We ran LAK on r²SCAN geometries on Nb-doped InGaZnO4 (R3m, 25% of Ga sites substituted, 3.1×10²¹ cm⁻³) (Ga and Zn on separate crystal planes, periodically arranged neutral dopants, cell fixed to the undoped r2SCAN one, site point group m, spin-orbit interaction omitted) (remark: not checked against measurements; another form is close in energy, and other methods may prefer it; dopant states pin the Fermi level, so the carrier count is an estimate) and found that its total spin moment per impurity is 1.23 μ_B, its local magnetic moment of Nb is 0.89 μ_B and its contribution of Nb's neighbours to the magnetic moment is 0.05 μ_B.
When an O atom (in C4MoO4; bonded to C; O-C 1.17 Å; one of 2 alike) of reacted Mo(CO)6 (split into C4MoO4 (on Ir) and 2 × CO (on Ir)) on bare Ir(111) (coverage 0.98 per nm²) is calculated with PBEsol ΔSCF on r²SCAN+rVV10 geometries (remark: not checked against measurements; other products may be lower), the chemical shift ΔE_b of the O 1s photoelectron line against C-bonded O in Mo hexacarbonyl vapour, on adding the substrate's work function before adsorption is -3.21 eV.
When the reaction N(CH3)2* → CH3NCH2* + H* on Si-terminated ZrSi2(021) (axes c < a < b) is calculated with r²SCAN+rVV10//rev-vdW-DF2 (remark: not checked against measurements), the reaction energy E_rxn, non-interacting separate adsorbates is 0.22 eV.
When the gas-phase dissociative electron attachment e⁻ + SeH(NMe2) → SeH + NMe2⁻ is calculated with B2GP-PLYP-D3(BJ)//ωB97X-D3(BJ) (remark: not checked against measurements), the thermochemical reaction threshold ΔE(0 K) is 1.54 eV.
We ran HSE06 ΔSCF on r²SCAN geometries on a defect pair of F on the O site and Ge on the Si site in α-quartz silicon dioxide (charge +1, atom: Ge with 3 O at 1.69 to 1.70 Å and 1 F at 1.95 Å, part of the defect) (remark: such values missed their lab check) and found that its ΔE_B(Ge 2p) relative to Ge_Si (q = 0) is 2.18 eV.
When the reaction 12 Al(CH3)2Cl(g) + ScI3(g) → Al3Sc(s) + 6 Al(CH3)Cl2(g) + 3 AlI(g) + 18 CH3(g) is calculated with RPBE//rev-vdW-DF2 (remark: this method missed its lab check, putting depositions too far uphill), the reaction energy without zero-point or thermal corrections is 34.74 eV, the reaction free energy at 200 °C with each gas at 1 bar is 24.55 eV, the reaction free energy at 300 °C with each gas at 1 bar is 22.77 eV and the reaction free energy at 400 °C with each gas at 1 bar is 21.01 eV.
We ran optB88-vdW//rev-vdW-DF2 on cyclo[CH2CH2CHCHCH] adsorbate on the Al-terminated θ-CuAl2(001) facet (remark: the same calculation in rev-vdW-DF2 missed its lab check) and found that its formation energy referenced to gas-phase CH4 and H2 is 3.92 eV.
We ran LAK on r²SCAN geometries on an O atom (bonded to 2 In and 1 Ga; to 3 In and 1 Ga without the defect; 3.66 Å from the defect) at interstitial H (charge +1; as a hydroxyl; nearest metals Zn at 2.4 Å, In at 2.7 Å, In at 2.9 Å, In at 2.9 Å and In at 2.9 Å) in amorphous multicomponent oxide with In, Ga and Zn cations in a mole ratio of 5:1:3 (remark: such values missed their lab check; a learned potential made the glass; includes a lasting rearrangement of the glass) and found that its ¹⁷O C_Q is 3.66 MHz.
When the water-solvated [MoOCl(OH)2(H2O)2] complex (spin-1/2, in a distorted octahedral environment) is calculated with B3LYP-D4/C-PCM with no outer waters, the harmonic frequency of the highest-energy normal mode is 3829 1/cm.
We ran transition-state theory on r²SCAN+rVV10 on the reaction SiH3Cl → SiH3* + Cl* (opening one of the surface's Si-Si bonds) on Si(100)-(2×1) with Cl-Si-Si-Cl surface dimers (one Cl per dimer atom) (1.18 nm² supercell, gas pressure 10 Pa) (remark: this method missed its lab check on sticking probabilities; the product can fall back, so it assumes a further step that takes 1 s; with estimated vibrations) and found that its log10 of net reaction events per site per second at 150 °C, disregarding competing reactions is -33.1, its log10 of net reaction events per site per second at 250 °C, disregarding competing reactions is -29.0, its log10 of net reaction events per site per second at 350 °C, disregarding competing reactions is -26.4 and its log10 of net reaction events per site per second at 450 °C, disregarding competing reactions is -24.5.
We ran r²SCAN + SOC + Boltzmann transport with a constant mean free path on tetragonal HgPd5P (#123) (at the r2SCAN equilibrium geometry) (remark: the same calculation in r2SCAN missed its lab check; the mean Hall coefficient's sign depends on the scattering that is assumed) and found that its ordinary Hall coefficient for B ∥ a and ω_cτ ≪ 1 at 295 K (R_H < 0 for electrons) is 1.53 ×10⁻¹⁰ m³/C, its low-field ordinary Hall coefficient R_H at 295 K for B ∥ c is 0.783 ×10⁻¹⁰ m³/C and its ordinary ⟨R_H⟩ (295 K, B → 0, orientation average) is 1.28 ×10⁻¹⁰ m³/C.
We ran rev-vdW-DF2 on an ordered monolayer of the thiol C12H26S (R-SH → RS* + H*, R = dodecyl, H* on a surface anion) on bare wurtzite ZnO(10-10) (grafting density 4.47 molecules/nm², 3 per simulation cell) (remark: this kind of calculation missed its lab check; such changes were mostly too negative) and found that its surface-dipole contribution to the work function change on coating (vacuum-level step, no band bending) is -0.90 eV.
We ran ωB97M-V/SMD//B3LYP-D4 on germanium–hydrogen bond cleavage in GeF3-H by HF under aqueous conditions (3 additional explicit water molecules, 1 M etchant, associative mechanism) (remark: this method missed its lab check; ωB97M-V's barriers for Ge and SiGe are far above those from measured etch rates) and found that its Gibbs free energy of activation ΔG‡ at 25 °C for the greatest climb from the reactants or any previously reached minimum is 84.1 kJ mol⁻¹, its log10 of the pseudo-first-order Eyring rate constant per bond in s⁻¹ at 25 °C and 1 mol/L etchant is -1.9 and its log_10 of the per-bond second-order Eyring rate constant (M⁻¹ s⁻¹) at 25 °C in the dilute limit is -1.9.
When the splitting of a free RhH2Cl molecule into neutral RhHCl and H fragments is calculated with r²SCAN-D4//ωB97X-D3(BJ) (remark: not checked against measurements; a species has a lower, rearranged form), the energy required to break the bond at T = 0 K is 2.82 eV.
We ran r²SCAN+rVV10 on a pseudomorphic Ni overlayer on bare TiN(111)-Ti (remark: this method missed its lab check on wetting; the slab's magnetism may be an artefact) and found that its energy per atom to add ML 1, referenced to strain-free bulk metal (negative if wetting) is -0.07 eV, its energy cost per atom of growing monolayer 2 from strain-free bulk metal is 0.75 eV, its energy cost per atom of growing monolayer 3 from strain-free bulk metal is 0.57 eV, its Δγ = (E_ML/sub − E_sub − N E_bulk)/A is -0.15 J/m^2 and its monolayer binding energy per adatom, relative to atoms in vacuum, for the first ML (> 0 if bound) is 4.92 eV.
We ran optB86b-vdW on a parallel bilayer of SnSe2 on GaSe in AbbA AbC stacking (site order bottom to top, uppercase = anion, coherently strained layers) (remark: not checked against measurements; sensitive to the choice of valence shells) and found that its ΔE_stack (reference: AbbA BcA) is 76.76 meV per unit cell and its van der Waals gap (distance between facing atomic planes) is 3.798 angstrom.
When a free pair of neutral nickel and cadmium atoms (zero of energy at infinitely separated atoms, lowest electronic state obtained) is calculated with scalar-relativistic Hartree-Fock (remark: not checked against measurements), the V(r = 2.2 Å) is 2.223 eV and the V(r = 2.4 Å) is 1.281 eV.
When the reaction BuNH2 → C4H10N* + H* (by C-H scission, on the surface's metal atoms; BuNH2 = butylamine) on clean TiN(100) surface (A = 1.16 nm² per cell) is calculated with RPBE//r²SCAN+rVV10 (remark: not checked against measurements), the reaction energy from the separated reactants to the adsorbed products is 1.04 eV.
When Si dangling bond with two Si and one O back bonds near the interface of Si(001) with a HfO2/SiO2 stack (in the silicon, 0.6 Å away from interface 1 with SiO2, top (001) face) is calculated with HSE06 (remark: one site in one model; this method failed its lab check), the trap energy E_T − E_V for the +1/0 transition, referenced to the Si valence band is 0.40 eV.
We ran r²SCAN-D4//ωB97X-D3(BJ) on the gas-phase ion-pair formation e⁻ + SiH3Ph → SiH3⁻ + Ph⁺ + e⁻ (remark: not checked against measurements) and found that its thermochemical reaction threshold ΔE(0 K) is 10.77 eV.
When a C atom (bonded to 3 H and Si; one of 2 alike) of intact adsorbed SiMe2(NMe2)2 on amorphous InGaZnO4 with 6.9 OH groups/nm² (surface coverage 0.86 nm⁻²) is calculated with HSE06 ΔSCF on r²SCAN+rVV10 geometries (remark: not checked against measurements; one small patch, and a learned potential made the glass; the surface is metastable, as it has a lower form; a bond of the surface opens), the ΔBE(C 1s) relative to C bonded to 3 H and 1 Si in Me2Si(NMe2)2(g) is -0.45 eV.
We ran r²SCAN with HSE06 band edges on N in an interstitial position in zincblende gallium(III) phosphide (chemical potentials referenced to the elemental phases) (remark: a lower state may be missing; not checked against measurements) and found that its formation energy with the Fermi level at midgap is 2.49 eV and its thermodynamically stable charge state at E_F = E_VBM + E_g/2 is 0.00 e.
We ran scalar-relativistic r²SCAN on a free pair of neutral scandium and zinc atoms (head-on approach along the lowest potential curve found, at the stated c.m. energy) (remark: not checked against measurements) and found that its distance of closest approach at 1000 eV is 0.519 angstrom and its distance of closest approach at 3000 eV is 0.3536 angstrom.
We ran r²SCAN+rVV10//rev-vdW-DF2 on the loss of one H atom from adsorbed CH2CHNH to the Al/Ni-terminated NiAl(110) surface, leaving CH2CHN* and H* (remark: the same calculation in rev-vdW-DF2 missed its lab check) and found that its activation energy (E_a) relative to the adsorbed reactant state is 1.29 eV.